Calculated properties

[HSE06] N dangling bond (backed by three Ga) near the interface of SiO2 on GaN(1-100), 1.0 Å into the GaN from interface 1 (remark: one site in one model; this method failed its lab check on Si and SiC): transition level above valence band of GaN (0/-1) = 1.41 eV
[r2SCAN with half a core hole] amorphous-phase Ga2O3, O atom (of a hydroxyl; neighbours Ga at 1.95 Å (which has 5 O), Ga at 1.96 Å (5 O); H at 0.975 Å; 0.98 Å from the defect) at interstitial H (charge +1; as a hydroxyl; nearest metals Ga at 2.3 Å, Ga at 2.4 Å, Ga at 2.5 Å, Ga at 2.7 Å and Ga at 3.1 Å) (remark: such values missed their lab check; a learned potential made the glass): shift of the onset of the O K-edge absorption (relative to the same atom without the defect) = 1.65 eV, shift of the centroid of the O K-edge absorption (relative to the same atom without the defect) = 1.67 eV
[ωB97M-V//ωB97X-D3(BJ)] the gas-phase dissociation GeH(CF3)⁺ → GeH⁺ + CF3 (remark: not checked against measurements): dissociation energy at 0 K = 0.99 eV
[PBE0-D3(BJ)//ωB97X-D3(BJ)] gaseous IrO2F2⁺, singlet, cation of: difluorodioxoiridium: electronic energy of the triplet relative to the singlet = 0.32 eV
[r2SCAN-D4//ωB97X-D3(BJ)] the gas-phase ion-pair formation e⁻ + MoO2Cl2(OH2) → MoO2Cl(OH2)⁺ + Cl⁻ + e⁻ (remark: not checked against measurements): thermochemical threshold energy at 0 K = 7.78 eV
[r2SCAN ΔSCF on r2SCAN+rVV10 geometries] a-InGaZnO4 functionalized with OH at 6.9 groups/nm², O atom (bonded to H and C, and to Ga of the surface; donating an H bond to O) of intact adsorbed EtOH, coverage 0.86 per nm² (remark: its lab check passed, but had no case like this; one small patch, and a learned potential made the glass; the surface is metastable, as it has a lower form): core-level O 1s binding energy (from the vacuum level of the adsorbate-free surface, calibrated to one measured line) = 537.50 eV, core-level O 1s binding-energy shift (relative to the substrate's own line) = 2.95 eV, initial-state part of the O 1s shift (relative to the substrate's own line) = 1.41 eV, final-state (screening) part of the O 1s shift (relative to the substrate's own line) = 1.54 eV
[DD-RSH-CAM] monoclinic HfO2 (P21/c), B(Hf) defect (remark: this method missed its lab check on levels): emission width at 300 K (electron capture at charge 0) = 0.80 eV
[rev-vdW-DF2] the reaction Ti(CH3CH(CH3)O)4(NH)* + H* → Ti(CH3CH(CH3)O)3(NH)* + CH3CH(CH3)OH* on N/Ti-terminated TiN(100) (remark: this method puts whole depositions too far uphill): reaction energy (each species adsorbed separately) = 0.26 eV